DFT results

Calculations on Ni at the Σ11 (332)[1-10] symmetric tilt grain boundary in bcc Mo (1 solute atom per 0.93 nm²) with r²SCAN (remark: not checked against measurements) yield a free-surface segregation energy from a substitutional site in bulk Mo (negative if bound) (solute at its most stable site on either fracture surface) of -1.31 eV.
Calculations on Co at the Mo(110)/TiN(111) coincidence interface with N-terminated TiN (0.98 nm² of interface per solute atom, surface cell ratio 14:13, relative rotation 0.8°, residual TiN strain 0.2% / -2.7%) with r²SCAN (remark: not checked against measurements; an idealized interface, with no sites tried inside the TiN; the fracture surfaces are metastable) yield a free-surface segregation energy from a substitutional site in bulk Mo (negative if bound) (solute on the TiN fracture surface) of -1.48 eV.